Computed values

[r2SCAN+rVV10] CsAlTe3 (P21/c): bulk modulus K = 13 GPa
[r²SCAN] DyPtGa2 (Cmcm): bulk modulus K = 120 GPa
[r²SCAN] NbZrGe (I4/mmm): bulk modulus K = 152 GPa
[r²SCAN] TaHfN3 (Pnma): bulk modulus K = 277 GPa
[r²SCAN] InNbHf2 (Cmcm): bulk modulus K = 122 GPa
[r²SCAN] Cd2HgTe3 (P3m1): bulk modulus K = 40 GPa
[r2SCAN+rVV10] GaMgAgTe3 (I-42d): bulk modulus K = 45 GPa
[r2SCAN+rVV10] ordered Mg0.25Cd0.25Zn0.5S (I-42m): bulk modulus K = 71 GPa
[r²SCAN] CuHgInTe3 (C2221): bulk modulus K = 46 GPa
[r2SCAN+rVV10] SbBF8 (P2_1/c): bulk modulus K = 14 GPa
[r²SCAN] GdGaO3 (Pnma): bulk modulus K = 196 GPa
[r2SCAN+rVV10] WO9S2 (P2_1/c): bulk modulus K = 46 GPa
[r²SCAN] Ca2P2Se6 (P2_1/c): bulk modulus K = 34 GPa
[r2SCAN+U] TaTi8AlCa10Si10O50 (P-1): bulk modulus K = 135 GPa
[r²SCAN] IrSbSe4 (C2/m): bulk modulus K = 28 GPa
[GGA-PBEsol] Sc2MgHf (Pmm2): bulk modulus K = 63 GPa